Computed values

| crystal | space group | system | theory | remark | result |
|---|---|---|---|---|---|
| CsCuWSe4 | I-4 | element: Cs | r2SCAN+rVV10, harmonic | - | RMS displacement of Cs along one axis at 298 K (r2SCAN) 0.161 Å |
| Rb2LiIrF6 | Fm-3m | - | r²SCAN | - | crystallographic density Dx 5.74 g/cm³; atomisation energy per atom 4.10 eV atom⁻¹ |
| Rb3Mn2Cl8 | Amm2 | - | r2SCAN+U | the magnetic order is undecided | maximum on-site magnetic moment 4.22 μB; volume magnetization μ0M 0.26 T; Fermi-level spin polarization magnitude 100 %; lowest energy among non-FM spin configurations, referenced to FM 0.0 meV per magnetic atom |
| OsGa2Al | P42/mnm | - | GGA-PBE | - | heat of formation -0.26 eV atom⁻¹ |
| Lu3NiPd2In3 | P-62m | - | r²SCAN | - | heat of formation -0.76 eV atom⁻¹ |
| Th(SO4)2 | I-4m2 | - | r2SCAN+rVV10 | - | magnetic moment 0.00 μB per atom |
| LiBaMnAs2 | I-4m2 | - | r²SCAN | - | computed energy gap 0.00 eV |
| Li14MgO8 | Imm2 | - | r²SCAN | - | heat of formation -2.02 eV atom⁻¹ |
| KLuTa2O7 | I-4m2 | - | r2SCAN, on the structure from HSE06 | - | optical relative permittivity at the r²SCAN level 4.46 |
| BaPbTi2O6 | I4mm | - | GGA-PBE | - | heat of formation -2.71 eV atom⁻¹ |
| BeGa2SiP4 | I-42m | - | r2SCAN+rVV10 | - | magnetic moment 0.00 μB per atom |
| LiGeP | P3m1 | - | rev-vdW-DF2 | - | volume per atom 19.0 Å³ per atom |
| Li3W2N4 | R-3m | - | r²SCAN | - | heat of formation -0.68 eV atom⁻¹ |
| Fe6O7 | R3 | - | r2SCAN+U | - | volume per atom 11.9 Å³ per atom |
| K2BeGe3 | Imm2 | - | r2SCAN+rVV10 | - | volume per atom 25.3 Å³ per atom |
| NaCdSb | Pnma | - | r²SCAN | - | shear modulus 16 GPa; Young's modulus 43 GPa |
| Tl2Mn3S4 | Ibam | - | r2SCAN+rVV10 | - | heat of formation -0.88 eV atom⁻¹ |
| TcBr3 | Fddd | - | r2SCAN+rVV10 | - | lowest energy among non-FM spin configurations, referenced to FM 12 meV per magnetic atom |
| CuFeCl4 | C2/c | - | r2SCAN+U | - | magnetic moment 0.83 μB per atom |
| NaPr2OsO6 | P21/c | - | r²SCAN | 4f moments left out | maximum on-site magnetic moment 1.37 μB; volume magnetization μ0M 0.00 T; lowest energy among non-FM spin configurations, referenced to FM -13 meV per magnetic atom |
| LiPbOBr | Pnma | - | r2SCAN+rVV10 | - | volume per atom 21.8 Å³ per atom |
| CdNi2O3 | P-3m1 | start: r²SCAN | DFT (r2SCAN) | - | band gap of the r2SCAN starting point for G0W0 0.79 eV |
| CuB6S3 | R-3 | - | GGA-PBE | - | heat of formation -0.01 eV atom⁻¹ |
| Lu2Sn2O7 | Fd-3m | - | an optimally tuned hybrid (PBE-based) | - | tuned amount of Fock exchange in the short range 26.3 %; quadratic spread of the Wannier function used to tune the functional 1.02 Å² |
| Tl4U3O11 | C2/m | - | r²SCAN | - | heat of formation -2.47 eV atom⁻¹ |
| perovskite LuGaO3 | Pnma | - | DFT-LDA | without LO-TO splitting | highest phonon wavenumber at q = 0 (without LO–TO splitting) 673 1/cm |
| Rb5Sb4 | C2/m | - | r2SCAN+rVV10 | - | magnetic moment 0.00 μB per atom |
| MgIrGa2 | Fm-3m | - | GGA-PBE | - | heat of formation -0.27 eV atom⁻¹ |
| KB3P4 | P-421m | - | r2SCAN+rVV10 | - | heat of formation -0.37 eV atom⁻¹ |
| Ce2CoIn8 | P4/mmm | - | GGA-PBE | - | maximum on-site magnetic moment 0.74 μB; volume magnetization μ0M 0.00 T; Fermi-level spin polarization magnitude 0.0 %; lowest energy among non-FM spin configurations, referenced to FM -1 meV per magnetic atom |
| Ca4Cu3Zn2P5 | P63/mmc | - | DD-r2SCANH with spin-orbit coupling | - | DD-r²SCANH Eg(min. direct) − Eg(fundamental) 0.45 eV |
| Co3Fe9O16 | P2 | - | r2SCAN+U | - | magnetic moment 0.25 μB per atom |